Computed values

transition-state theory on rev-vdW-DF2//r2SCAN+rVV10 (no better than guessing on published processes) gives the initial uptake of tricarbonyl(trimethylenemethane)ruthenium after the inhibitor acetylacetone (enol) (100 Pa; a layer with a one-molecule gap in each cell wherever it stays) on bare TiN(100) against amorphous SiO2 terminated by 4.1 OH per nm² (precursor pressure at the surface 10 Pa) (remark: this method missed its lab check on sticking probabilities; first steps on ideal surfaces, not a film's selectivity; one patch of a glass that a learned potential made; the limits are for a further step that takes 1 s or no time; the reference surface relaxed to a lower form; the slab has a lower form; this approach missed its lab check on selectivity; uptake on TiN(100) may be too low) a lower limit of log10 of the uptake rate on TiN(100) over that on SiO2 (250 °C) of -21.6, a lower limit of log10 of the uptake rate on TiN(100) over that on SiO2 (350 °C) of -18.3, a upper limit of log10 of the uptake rate on TiN(100) over that on SiO2 (250 °C) of -19.2 and a upper limit of log10 of the uptake rate on TiN(100) over that on SiO2 (350 °C) of -14.2.